Calculated properties

We ran ωB97X-D3(BJ) on gaseous B(vinyl)Cl2⁻ (doublet, anion of: dichloro(vinyl)borane) and found that its ZPE correction is 1.266 eV, its lowest vibrational frequency in the harmonic approximation is 166 cm-1 and its ω_max (harmonic) is 3213 cm-1.
When gaseous Y(OMe)⁺ (doublet, cation of: methoxoyttrium) is calculated with ωB97X-D3(BJ), the ZPE correction is 1.136 eV, the lowest vibrational frequency in the harmonic approximation is 165 cm-1 and the ω_max (harmonic) is 3174 cm-1.
We ran ωB97X-D3(BJ) on gaseous Ru(C6H6)(cod) (name: (benzene)(1,5-cyclooctadiene)ruthenium) and found that its ZPE correction is 7.850 eV.
When gaseous GeFBr3⁻ (doublet, anion of: tribromofluorogermane) is calculated with ωB97X-D3(BJ), the ZPE correction is 0.113 eV, the lowest vibrational frequency in the harmonic approximation is 18 cm-1 and the ω_max (harmonic) is 642 cm-1.
We ran ωB97X-D3(BJ) on gaseous AlH(SH)⁻ (singlet, anion of: hydrido(sulfanyl)aluminium) and found that its ZPE correction is 0.392 eV.
When gaseous GeMe3(NC4H8)⁺ (doublet, cation of: trimethyl(pyrrolidino)germane) is calculated with ωB97X-D3(BJ), the ZPE correction is 6.259 eV.
When gaseous AuCl(CO)⁻ (doublet, anion of: carbonylchlorogold) is calculated with ωB97X-D3(BJ), the ZPE correction is 0.192 eV.
We ran ωB97X-D3(BJ) on gaseous TiCl3(OSiMe3) (name: trichloro(trimethylsiloxo)titanium) and found that its ZPE correction is 3.289 eV.
When gaseous RuO2Cl2⁺ (doublet, cation of: dichlorodioxoruthenium) is calculated with ωB97X-D3(BJ), the ZPE correction is 0.266 eV, the lowest vibrational frequency in the harmonic approximation is 148 cm-1 and the ω_max (harmonic) is 1104 cm-1.
We ran ωB97X-D3(BJ) on gaseous ZnCl(OCH2CF3)⁺ (doublet, cation of: chloro(2,2,2-trifluoroethoxo)zinc) and found that its ZPE correction is 1.252 eV.
We ran ωB97X-D3(BJ) on gaseous Ir(MeCp)(C2H4)⁻ (doublet, anion of: (ethylene)(methylcyclopentadienyl)iridium) and found that its ZPE correction is 4.430 eV.
When gaseous AlCl(OMe)⁺ (singlet, cation of: chloro(methoxo)aluminium) is calculated with ωB97X-D3(BJ), the ZPE correction is 1.212 eV, the lowest vibrational frequency in the harmonic approximation is 86 cm-1 and the ω_max (harmonic) is 3200 cm-1.
We ran ωB97X-D3(BJ) on gaseous CHF2CH2 (name: 2,2-difluoroethyl radical) and found that its ZPE correction is 1.253 eV, its lowest vibrational frequency in the harmonic approximation is 125 cm-1 and its ω_max (harmonic) is 3309 cm-1.
We ran ωB97X-D3(BJ) on gaseous AlMe(SH) (name: methyl(sulfanyl)aluminium) and found that its ZPE correction is 1.221 eV, its lowest vibrational frequency in the harmonic approximation is 36 cm-1 and its ω_max (harmonic) is 3154 cm-1.
When gaseous Me2S2⁻ (doublet, anion of: dimethyl disulfide) is calculated with ωB97X-D3(BJ), the ZPE correction is 2.057 eV.
We ran ωB97X-D3(BJ) on gaseous HfCl3(OSiH3) (name: trichloro(siloxo)hafnium) and found that its ZPE correction is 0.905 eV.
We ran ωB97X-D3(BJ) on gaseous BOCl2⁺ (singlet, rearranged, cation of: dichlorooxoboron) and found that its ZPE correction is 0.258 eV.
When gaseous GeMe⁻ (triplet, anion of: methylgermanium) is calculated with ωB97X-D3(BJ), the ZPE correction is 0.934 eV, the lowest vibrational frequency in the harmonic approximation is 490 cm-1 and the ω_max (harmonic) is 3078 cm-1.
We ran ωB97X-D3(BJ) on gaseous InF2(OH)⁻ (doublet, anion of: difluoro(hydroxo)indium) and found that its ZPE correction is 0.416 eV, its lowest vibrational frequency in the harmonic approximation is 119 cm-1 and its ω_max (harmonic) is 3864 cm-1.
We ran ωB97X-D3(BJ) on gaseous GaH(OH)⁻ (singlet, anion of: hydrido(hydroxo)gallium) and found that its ZPE correction is 0.464 eV.
We ran ωB97X-D3(BJ) on gaseous ZnEt(CF3)⁻ (doublet, anion of: ethyl(trifluoromethyl)zinc) and found that its ZPE correction is 2.059 eV.
We ran ωB97X-D3(BJ) on gaseous OsBr3⁻ (quintet, anion of: osmium tribromide) and found that its ZPE correction is 0.048 eV.
When gaseous c-C3F6O⁺ (doublet, rearranged, cation of: hexafluoropropylene oxide) is calculated with ωB97X-D3(BJ), the ZPE correction is 1.069 eV.
When gaseous AlClI⁺ (singlet, cation of: chloroiodoaluminium) is calculated with ωB97X-D3(BJ), the ZPE correction is 0.079 eV.
We ran ωB97X-D3(BJ) on gaseous Pd(CO)4 (name: tetracarbonylpalladium) and found that its ZPE correction is 0.792 eV.
We ran ωB97X-D3(BJ) on gaseous IF3⁻ (doublet, anion of: iodine trifluoride) and found that its ZPE correction is 0.104 eV.
When gaseous MoCl(NCMe)⁺ (quintet, cation of: (acetonitrile)chloromolybdenum) is calculated with ωB97X-D3(BJ), the ZPE correction is 1.314 eV, the lowest vibrational frequency in the harmonic approximation is 46 cm-1 and the ω_max (harmonic) is 3172 cm-1.
We ran ωB97X-D3(BJ) on gaseous CH3Cl⁻ (doublet, in loosely held pieces, anion of: chloromethane) and found that its ZPE correction is 0.839 eV, its lowest vibrational frequency in the harmonic approximation is 112 cm-1 and its ω_max (harmonic) is 3268 cm-1.
We ran ωB97X-D3(BJ) on gaseous SiCl2(OH)2⁻ (doublet, anion of: dichlorodihydroxysilane) and found that its ZPE correction is 0.863 eV, its lowest vibrational frequency in the harmonic approximation is 104 cm-1 and its ω_max (harmonic) is 3864 cm-1.
When gaseous SiH3(CH2tBu) (name: (neopentyl)silane) is calculated with ωB97X-D3(BJ), the ZPE correction is 4.785 eV.
We ran ωB97X-D3(BJ) on gaseous CHF2CHF2⁻ (doublet, in loosely held pieces, anion of: 1,1,2,2-tetrafluoroethane) (remark: the ion is at best metastable) and found that its ZPE correction is 1.051 eV, its lowest vibrational frequency in the harmonic approximation is 41 cm-1 and its ω_max (harmonic) is 3138 cm-1.
When gaseous YH2(NH2) (name: amidodihydridoyttrium) is calculated with ωB97X-D3(BJ), the ZPE correction is 0.897 eV, the lowest vibrational frequency in the harmonic approximation is 144 cm-1 and the ω_max (harmonic) is 3616 cm-1.